At the LDA level, polar orthorhombic (Pca21) HfO2 with Y on 6.25% of the cation sites and compensating vacancies on 1.56% of the O sites ((001) film at -2% biaxial strain, one quasi-random Hf30Y2O63 cell, uniform polarization reversal with the polar and spacer layers swapping roles) (remark: the same calculation in r2SCAN+rVV10 missed its lab check; real films switch at far lower fields) shows a homogeneous-switching coercive field from the path's steepest slope, forward of 13.3 MV/cm and an intrinsic coercive field from max. dE/dP along the path, backward switching of 10.1 MV/cm.

At the r2SCAN level, tin-doped ZrO2 in the polar Pca2_1 phase, Sn on 6.25% of cation sites (ε = 0% (biaxial), (111) film, Zr30Sn2O64 SQS supercell, uniform P reversal, spacer and polar layers trading places) (remark: the same calculation in r2SCAN+rVV10 missed its lab check; real films switch at far lower fields) shows a homogeneous-switching coercive field from the path's steepest slope, forward of 9.5 MV/cm and an intrinsic coercive field from max. dE/dP along the path, backward switching of 9.5 MV/cm.

According to r2SCAN, wurtzite Al0.67Sc0.33N with Zn on 8.33% of the cation sites and Ti on 8.33% of the cation sites (stress-free, one quasi-random Al24Sc16Ti4Zn4N48 cell, uniform polarization reversal through the layered hexagonal structure) (remark: the same calculation in r2SCAN+rVV10 missed its lab check; real films switch at far lower fields) has a homogeneous-switching coercive field from the path's steepest slope, forward of 8.2 MV/cm and an intrinsic coercive field from max. dE/dP along the path, backward switching of 7.3 MV/cm.

At the PBEsol level, the polar Pca2₁ phase of Hf0.5Zr0.5O2 with 6.25 cat.% Y and 6.25 cat.% Ta (+2% biaxially strained (001) film, disorder represented by a single Hf14Zr14Y2Ta2O64 SQS, concerted polarization flip via Pbcm as the oxygens pass between cations from one side of their plane to the other) (remark: the same calculation in r2SCAN+rVV10 missed its lab check; real films switch at far lower fields) shows a homogeneous-switching coercive field from the path's steepest slope, forward of 15.7 MV/cm and an intrinsic coercive field from max. dE/dP along the path, backward switching of 15.5 MV/cm.